H6Si2O (space group P21) / r²SCAN+D4 / density 1.24 g/cm³ / energy above competing phases 55 meV/atom
NaHgAs (space group P63/mmc) / DFT-r2SCAN / volume 25.0 Å³/atom
Na5Te3 (space group I4/m) / DFT-r2SCAN / volume 28.3 Å³/atom
VF4 (space group Pmna) / a study of an altermagnet's splitting in HSE06 (with r²SCAN+U+rVV10's k-mesh correction) (remark: from a coarse k-mesh) / mean altermagnetic splitting in HSE06 0.003 eV
BaPd5Ge3 (space group Cmcm, #63) / DFT-r2SCAN / formation energy -0.65 eV/atom
Rh3H8 (space group Cmmm, #65) / DFT-r2SCAN / density 5.63 g/cm³ / energy above competing phases 214 meV/atom / cohesive energy 3.00 eV/atom / states at Fermi level 0.25 per eV per atom
TbDy2O3Cl3 (space group Cmme) / DFT-PBE / formation energy -3.09 eV/atom
Cs3AsO4 (caesium arsenate) (space group Pmmn, #59) / DFT-PBE / magnetic moment 0.00 μB/atom
Na2Ag2SnS4 (space group Ibam, #72) / r²SCAN+rVV10 / formation energy -0.64 eV/atom
HP-KB3O5 (space group C2/c) / r²SCAN+rVV10 / volume 10.1 Å³/atom
CsH (caesium hydride) (space group Cmcm, #63) / r²SCAN+rVV10 / density 3.95 g/cm³ / energy above competing phases 16 meV/atom / cohesive energy 1.84 eV/atom [measured: CsH (Fm-3m): cohesive energy 82.7 kcal/mol (298 K); CsH (cubic, Fm-3m): density 3.42 g/cm³ (298 K)]
HgBF4 (space group P-6m2, #187) / DFT-r2SCAN / calculated least direct gap 3.37 eV
CoTcF6 (space group R-3, #148) / r²SCAN+U / largest atomic moment 2.64 μB / magnetisation 0.00 T / lead of parallel spins over the best other order -28 meV per magnetic atom
Cs2PdAs2 (space group Cmcm, #63) / DFT-PBE / calculated band gap 0.95 eV
Ba2CrOsO6 (space group P-6m2) / r²SCAN+U / formation energy -2.44 eV/atom
CaP3 (space group P-1) / DFT-r2SCAN / calculated band gap 0.00 eV
K5CuO2S (space group P4/mmm, #123) / r²SCAN+rVV10 / volume 25.9 Å³/atom
Li5Fe3Ga2O10 (space group Pm, #6) / r²SCAN+U / lead of parallel spins over the best other order -231 meV per magnetic atom
CeSc4Al5 (space group R-3m, #166) / DFT-r2SCAN / largest atomic moment 0.82 μB / magnetisation 0.00 T / size of the spin polarisation at Fermi level 0.0 % / lead of parallel spins over the best other order -6 meV per magnetic atom
Sc2S3 (discandium trisulfide) (space group Immm, #71) / r²SCAN+rVV10 / density 2.91 g/cm³ / cohesive energy 5.73 eV/atom [measured: Sc2S3 (Fddd): density 2.91 g/cm³, cohesive energy 5.71 eV per atom (heats of formation)]
VCl2F2 (space group P2/c) / r²SCAN+rVV10 / volume 18.9 Å³/atom
Sc2ZrFe (space group Cmcm, #63) / DFT (LDA) / magnetic moment 0.00 μB/atom
Co5NiPt2 (space group P4/mmm, #123) / DFT-r2SCAN / magnetic moment 1.42 μB/atom
HgO (mercury monoxide) (space group C2/c, #15) / r²SCAN+D4 / formation energy -0.41 eV/atom [measured: HgO (montroydite (red, orthorhombic), Pnma): formation enthalpy -90.83 kJ/mol, or -0.4707 eV/atom (298.15 K)]
ordered TiTa0.5Nb1.5 (space group P4mm, #99) / DFT-PBE / volume 17.9 Å³/atom
LiEuAlH6 (space group F-43m, #216) / DFT-r2SCAN / volume 10.7 Å³/atom
GdFeO3-type YTiO3 / r²SCAN+rVV10 / density 5.38 g/cm³ / cohesive energy 7.16 eV/atom
Na2FeNS (space group I212121) / DFT-r2SCAN / formation energy -0.57 eV/atom
KPt2Cd4 (space group P4/mmm, #123) / DFT-r2SCAN / density 8.34 g/cm³ / energy above competing phases 122 meV/atom / cohesive energy 2.55 eV/atom / states at Fermi level 0.29 per eV per atom
PmMgAg2 (space group Fm-3m, #225) / DFT-PBEsol / density 7.45 g/cm³ / states at Fermi level 0.96 per eV per atom
Li2MnN2 (space group P-4m2, #115) / DFT-r2SCAN / formation energy -0.39 eV/atom
Cs2NaWBr6 (space group Fm-3m, #225) / DFT-HSE06 / calculated least direct gap 3.00 eV